First-principles data

compound	space group	case	theory	remark	result
hafnium germanate	C2/c	-	HSE06 hybrid DFT	-	calculated widest gap near the Fermi level 6.179 eV; calculated gap between filled and empty levels 6.179 eV
ordered In0.2Al0.8P0.8As0.2	R3m	neutral indium vacancy, supercell of 40 atoms	TASK	doubtful: the moment doesn't fit the electron count, so bands are partly filled on this k-mesh	calculated widest gap near the Fermi level 1.611 eV; calculated gap between filled and empty levels 0.000 eV
Zn7S2Te5	R3m	neutral S vacancy (site 1 of 2), 42-atom cell	HSE06 hybrid DFT	-	calculated widest gap near the Fermi level 1.733 eV; calculated gap between filled and empty levels 1.733 eV
InAl5As4Sb2	P3m1	-	revM11	doubtful	calculated widest gap near the Fermi level 4.565 eV